First-principles data

r2SCAN gives orthorhombic Zn2CsAsH2 (Cmcm) an electron band mass of 0.55 m₀.
r2SCAN+U gives monoclinic sodium aluminum vanadium oxide (Na4AlV3O8) (C2/m) a valence-band effective DOS at 300 K of 1.9e+20 cm^-3, an energy separation to the next valence band of the same spin of 0.18 eV and a magnitude of the VBM offset between spin channels of 0.05 eV.
r2SCAN predicts that tetragonal Ag8Zn4Bi intermetallic (I4/mmm) has an average Bader charge of Ag of -0.13 e, an average Bader charge of Zn of 0.22 e and an average Bader charge of Bi of 0.19 e.
r2SCAN gives orthorhombic Co5Al intermetallic (Cmmm) an elastic tensor component C11 of 239 GPa, an elastic tensor component C12 of 176 GPa, an elastic tensor component C13 of 150 GPa, an elastic tensor component C22 of 214 GPa, an elastic tensor component C23 of 168 GPa and an elastic tensor component C33 of 243 GPa.
r2SCAN predicts that cubic MgHfFe4 intermetallic (F-43m) has a number of 5d electrons per hafnium atom in filled states of 3.4, a band center ε_5d − E_F of occupied Hf states of -2.18 eV, a number of 3d electrons per iron atom in filled states of 6.8 and a band center ε_3d − E_F of occupied Fe states of -2.29 eV.
r2SCAN gives tetragonal HfMnRu2 intermetallic (P4/mmm) a perceptual lightness L* of 76, a CIELAB a* of 1, a b* (CIELAB color) of -1 and a chroma (C*_ab) of 2.
r2SCAN gives Eu3Po(SO4)4 (Pm) a ΔE_f of -2.01 eV per atom.
r2SCAN gives LaScTaIr2 (I-4m2) a ΔE_f of -0.78 eV per atom.
r2SCAN+rVV10 gives C4H3BrN2O (P21/c) a number of 2p electrons per nitrogen atom in filled states of 3.5, a centre of gravity of the occupied N 2p states with respect to the top of the valence band of -5.17 eV, a number of 4p electrons per bromine atom in filled states of 5.0 and a centre of gravity of the occupied Br 4p states with respect to the top of the valence band of -2.60 eV.
r2SCAN+U predicts that triclinic vanadium sesquioxide (P1) has a largest local spin moment inside an integration sphere of 1.48 Bohr magnetons. When V2O3 (monoclinic) is measured, the ordered moment is 1.2 μB (for V, low-temperature phase).
r2SCAN gives monoclinic PdNi3TiZr2As4 (Pm) a number of 4d electrons per zirconium atom in filled states of 3.1, a band center ε_4d − E_F of occupied Zr states of -3.04 eV, a number of 3d electrons per titanium atom in filled states of 2.9, a band center ε_3d − E_F of occupied Ti states of -2.25 eV, a number of 3d electrons per nickel atom in filled states of 8.9 and a band center ε_3d − E_F of occupied Ni states of -2.26 eV.
r2SCAN predicts that orthorhombic yttrium iridium oxide (Y3IrO7) (Cmcm) has a magnetic moment of 0.00 μB per atom.
r2SCAN+U predicts that rhombohedral potassium plutonium niobium oxide (K2PuNb3O12) (R-3m) has an average Bader charge of K of 0.93 e, an average Bader charge of Pu of 2.82 e, an average Bader charge of Nb of 2.92 e and an average Bader charge of O of -1.12 e.
r2SCAN predicts that orthorhombic palladium rhodium iridium sulfide (PdRhIrS4) (Imma) has a real part ε_1 of the complex permittivity for 633 nm light of 10 and an ε_2 at 633 nm of 13.
r2SCAN+U predicts that monoclinic V3P4O16 (P21/c) has an electron m* (∥ b) of 1.5 m₀, an effective mass of electrons at an angle of 10° to the normal of the ab plane of 12 m₀ and an effective electron mass at 10° to the a direction of 33 m₀.
r2SCAN gives rhombohedral LaAu9Bi2 intermetallic (R-3m) a ratio of absorption cross-section to particle volume for a small sphere suspended in water at wavelengths of 400 to 700 nm of 14 μm²/μm³ and a ratio of absorption cross-section to particle volume for a small sphere suspended in water at wavelengths of 700 to 1350 nm of 4.9 μm²/μm³.
r2SCAN gives orthorhombic Ni6RhZn intermetallic (Fmmm) a magnetic moment of 0.57 μB per atom.
r2SCAN+rVV10 gives monoclinic cesium neptunium plutonium selenide (Cs2NpPuSe4) (P2/m) an absolute local spin moment on Np including SOC of 3.58 Bohr magnetons, an absolute local spin moment on Pu including SOC of 4.71 Bohr magnetons and a net μ_spin (SOC) of 8.73 μB per formula unit.
r2SCAN predicts that Zr2AsN (P63/mmc) has a Zr 4d contribution to N(E_F) in states per eV per Zr atom of 0.29, an As 4s contribution to N(E_F) in states per eV per As atom of 0.004, an As 4p contribution to N(E_F) in states per eV per As atom of 0.040 and a N 2p contribution to N(E_F) in states per eV per N atom of 0.028.
r2SCAN+U predicts that trigonal barium cobalt vanadium oxide (BaCoV2O8) (P-3) has a volume per atom of 13.6 Å3/atom.
r2SCAN predicts that cubic TiCr4Al intermetallic (F-43m) has a real part ε_1 of the complex permittivity for 633 nm light of -3.4 and an ε_2 at 633 nm of 35.
r2SCAN gives NaNiMnTe3 (P21/m) a ρλ along the worst axis of 110 ×10⁻¹⁶ Ω m² and a current spin polarisation P of 30 %.
r2SCAN+rVV10 gives triclinic C6H18FeHgN4S5Sb2 (P-1) a number of 2p electrons per nitrogen atom in filled states of 3.7, a centre of gravity of the occupied N 2p states with respect to the top of the valence band of -6.90 eV, a number of 1s electrons per hydrogen atom in filled states of 0.6, a centre of gravity of the occupied H 1s states with respect to the top of the valence band of -7.13 eV, a number of 5d electrons per mercury atom in filled states of 9.9 and a centre of gravity of the occupied Hg 5d states with respect to the top of the valence band of -7.31 eV.
r2SCAN+U shifted to the HSE06 gap predicts that SrFe2(PO4)2·2H2O (C2/m) has a direct-transition absorption onset at α = 1 × 10⁴ cm⁻¹ of 5.40 eV, a computed blueshift of the absorption onset from the bandgap of 1.26 eV, a direct-transition absorption onset at α = 10 × 10⁴ cm⁻¹ of 6.29 eV, a coefficient of direct absorption for 589 nm light of 0.00 per μm and an ideal solar cell efficiency for a 0.5 μm thick absorber with direct absorption only of 0.0 %.
HSE06 gives orthorhombic Li2CoPO4F (Pnma) a computed E_g of 4.86 eV.
r2SCAN gives tetragonal Mg2ZrCu intermetallic (I4/mmm) an elastic tensor component C11 of 111 GPa, an elastic tensor component C12 of 56.7 GPa, an elastic tensor component C13 of 53.5 GPa, an elastic tensor component C33 of 96.7 GPa, an elastic tensor component C44 of 55.0 GPa and an elastic tensor component C66 of 50.5 GPa.
r2SCAN+U+rVV10 predicts that monoclinic MnCsICl6 (C2) has a V_zz at the Cs nucleus of -4.98 ×10²¹ V/m², an EFG asymmetry (Cs) of 0.97, a modulus of the cesium nuclear quadrupole coupling e²Qq/h of 0.413 MHz, a highest pure quadrupole resonance frequency of cesium of 0.080 MHz, a V_zz at the Mn nucleus of 2.65 ×10²¹ V/m² and an EFG asymmetry (Mn) of 0.11.
r2SCAN+U predicts that trigonal potassium magnesium chromium fluoride (KMgCrF6) (P-31c) has a volume per atom of 14.9 Å3/atom.
r2SCAN gives Zr2VNi (P4/mmm) a V_zz at the Zr nucleus of 2.40 ×10²¹ V/m², an EFG asymmetry (Zr) of 0.00, a modulus of the zirconium nuclear quadrupole coupling e²Qq/h of 10.2 MHz, a highest pure quadrupole resonance frequency of zirconium of 3.07 MHz, a V_zz at the V nucleus of 3.18 ×10²¹ V/m² and an EFG asymmetry (V) of 0.00.
r2SCAN+rVV10 gives monoclinic NpSeBr9 (P21/m) an energy above hull (E_hull) of 19 meV/atom, an E_coh of 2.68 eV per atom, a mass density of 4.69 g/cm3 and an energy of formation including the spin-orbit interaction of -0.784 eV per atom.
r2SCAN predicts that orthorhombic FeCo5Ga6 intermetallic (Immm) has a ΔE_f of -0.14 eV per atom.
r2SCAN+rVV10 predicts that tetragonal copper mercury gallium selenide (CuHg2GaSe4) (I-4) has an interband part of Im ε(ω) at a photon energy of 3 eV of 5.6 and an interband part of Im ε(ω) at a photon energy of 5 eV of 8.2.